Computed values

| Compound | Symmetry | Functional | Bandgap difference (lowest direct − fundamental, DD-r2SCANH) [eV] |
|---|---|---|---|
| alpha-CsPbI3 | Pm-3m | DD-r2SCANH with spin-orbit coupling | 0.00 |